Simulation summary

[one-shot HSE06 on r2SCAN+rVV10 orbitals and geometries] free-standing (101) slab of polar orthorhombic (Pca21) ZrO2 with 16 cation layers, polar axis: c, adsorbates: none, face labels: as-cut polarization (remark: not checked against measurements; the film left that phase as it relaxed, and what it became depends on the search; the k-mesh can miss a band edge): surface ionization energy at the positive end of the polarization = 7.16 eV, ionization potential (IP) of the negative polar face = 7.16 eV, EA (positive polar face) = 1.96 eV, electron affinity of the negative polar surface = 1.96 eV, calculated bandgap (counting any surface states) = 5.2 eV
[HSE06 on r2SCAN+rVV10 geometries] freestanding (-111)-oriented monoclinic HfO2 (P21/c) thin film with a thickness of 4 cation layers, before adsorption (remark: not checked against measurements; the k-mesh can miss a band edge): IP (average of both sides) = 7.54 eV, depth of the conduction band minimum below the vacuum level, averaged over both faces = 2.16 eV, calculated bandgap (counting any surface states) = 5.4 eV